Within PBE0-D3(BJ)//ωB97X-D3(BJ), the gas-phase dissociative electron attachment e⁻ + ZrF4(PMe3) → ZrF3(PMe3) + F⁻ (remark: not checked against measurements) is found to have a thermochemical threshold Eth(0 K) of 3.28 eV.
a pair of neutral Pd and Pb atoms in vacuum (lowest electronic state found, relative to the separate atoms) was studied in scalar-relativistic r2SCAN (remark: not checked against measurements), where its pair potential V(r) at r = 0.9 Å equals 498.9 eV, its pair potential V(r) at r = 1 Å equals 317.4 eV and its pair potential V(r) at r = 1.1 Å equals 205.3 eV.
Within DD-r2SCAN, a Li(Zn)-V(In) pair in InGaZnO4 (space group P2/m, No. 10) (with its cations ordered, on the In site with 6 O neighbours at a mean 2.19 Å, net spin 2 μB at charge -2 and 1 μB at charge -3) (remark: one charge is never the lowest (negative U); the pair isn't bound at some charges; such values missed their lab check) is found to have a reorganisation energy λ for q = -2, starting at the q = -3 equilibrium geometry of 1.17 eV, a S (q = -2, from the q = -3 geometry) of 37, an effective phonon energy at charge -2, -2/-3 configuration coordinate of 28 meV, a reorganisation energy λ for q = -3, starting at the q = -2 equilibrium geometry of 1.30 eV, a S (q = -3, from the q = -2 geometry) of 36 and an effective phonon energy at charge -3, -2/-3 configuration coordinate of 33 meV.
Within DFT (r2SCAN), SnO2 (P42/mnm) doped on the O site at an atomic ratio H/(H+O) of 3.12% (1.7×10²¹ cm⁻³) (periodic array of neutral dopants, at the undoped r2SCAN lattice, no spin-orbit coupling) (remark: the same calculation in HSE06 missed its lab check) is found to have an optical effective mass along the c axis (undoped host, rigid bands, same electron concentration) of 0.399 m₀ and a m_opt,⊥c (undoped host, RBA, matched electron concentration) of 0.489 m₀.
An O atom (bonded to 4 In; 2.82 Å from the defect) at interstitial H (charge +1; as a hydroxyl; nearest metals Zn at 2.4 Å, In at 2.6 Å, Ga at 2.6 Å, In at 2.7 Å and In at 2.8 Å) in amorphous 10:1:1 indium-gallium-zinc oxide was studied in DFT (r2SCAN) (remark: such values missed their lab check; a learned potential made the glass), where its oxygen-17 quadrupolar coupling C_Q equals 2.01 MHz and its η (EFG) equals 0.22.
Within optB88-vdW//r2SCAN+rVV10, the reaction Ru(C5H5)(CO)2* + H2 → RuH(CO)2* + CpH on amorphous SiO2 with 4.1 OH per nm², carrying the product of O-H* + RuCpEt(CO)2 → O-Ru(C5H5)(CO)2* + C2H6 (1.45 nm² cell) (remark: not checked against measurements; one patch of a glass that a learned potential made; other bonds change too; the precursor's own reaction is doubtful; the slab has a lower form) is found to have an energy of the adsorbed products relative to the separated reactants of 1.09 eV and a gaseous product desorption energy of 0.38 eV.
the transition state of the gas-phase oxidative addition CoCp(CO) + SiH2Cl2 → Co(SiH2Cl)CpCl(CO) (triplet path) was studied in ωB97X-D3(BJ), where its r(Si–Cl) for the bond being broken equals 2.27 Å, its Si-Cl Mayer bond order (breaking bond) equals 0.66, its distance between the Co and Si atoms of the bond being made equals 2.34 Å, its Mayer bond order (MBO) of the Co–Si bond being formed equals 0.56, its distance between the Co and Cl atoms of the bond being made equals 2.41 Å and its Mayer bond order (MBO) of the Co–Cl bond being formed equals 0.50.
gaseous MeSO3H (name: methanesulfonic acid) was studied in B2GP-PLYP-D3(BJ)//ωB97X-D3(BJ) (remark: not checked against measurements), where its AEA (anion consists of loosely bound fragments) equals 0.14 eV and its VDE of the anion (dissociated into weakly bound fragments) equals 4.03 eV.
Within r2SCAN-D4//ωB97X-D3(BJ), the gas-phase EI fragmentation pathway Y(SiH3)Cl2 + e⁻ → [YCl2]⁺ + SiH3 + 2e⁻ (remark: not checked against measurements) is found to have a thermochemical threshold Eth(0 K) of 8.82 eV.
An isolated [2-1-10] nanowire with a diameter of 0.58 nm, made of Pd2Si (space group P-62m, No. 189) (12 atoms per repeat, as Pd8Si4) was studied in RPBE on rescaled r2SCAN geometries (remark: this method missed its lab check on elements' work functions; partly reconstructed from the ideal cut; counted from a Fermi level inside its gap), where its WF equals 4.32 eV.
Within r2SCAN+rVV10, a (-201) slab in vacuum with 8 cation layers cleaved from bulk θ-Al2O3 (space group C2/m) (indexed on a 11.8 × 2.9 × 5.6 Å cell, bare) (remark: not checked against measurements) is found to have an effective coordination number (ECN) in cation layer 1 from the surface, top and bottom averaged of 4.5, an effective coordination number (ECN) in cation layer 2 from the surface, top and bottom averaged of 4.7, an effective coordination number (ECN) in cation layer 3 from the surface, top and bottom averaged of 4.9 and an effective coordination number (ECN) in cation layer 4 from the surface, top and bottom averaged of 4.9.
Within r2SCAN ΔSCF on r2SCAN+rVV10 geometries, a C atom (bonded to 3 H and N; one of 8 alike) of intact adsorbed Hf(NMe2)4 on bare Al(111) (coverage 0.91 per nm²) (remark: not checked against measurements; the hole is probably overscreened in this small cell) is found to have a C 1s core-level shift relative to C bonded to 3 H and N in gas-phase Hf(NMe2)4 (adsorbate-free surface's work function added) of -1.09 eV and a final-state (screening) part of the C 1s shift (relative to C bonded to 3 H and N in gaseous Hf(NMe2)4, after adding the adsorbate-free surface's work function) of -2.07 eV.